Computed values

HSE03 gives a sheet of Sn2Pt2SSe7 in Cm (2 layers) a calculated band gap of 1.5 eV. SCAN predicts that TiGeO4 in Cmmm has a calculated band gap of 1.7 eV. v2-sregTM gives a (110)-oriented slab of MoCr (about 10 Å thick, with Ti for the outermost Cr) a calculated band gap of 0.0 eV. GGA-PBEsol gives ZnAl2SnN4 in Pm a calculated band gap of 0.8 eV. HSE06+D3(BJ) predicts that Nb2Sn3S7Se3 in Cm has a calculated band gap of 0.3 eV. HSE03 gives In2AlGaSe4 in Pm a calculated band gap of 1.3 eV. r2SCAN meta-GGA predicts that a (11-20)-oriented Ca4In3 surface in R-3 (14.5 Å film) has a calculated band gap of 0.0 eV. HSE06 hybrid DFT predicts that Co4Pt3Ni in Immm has a calculated band gap of 0.0 eV.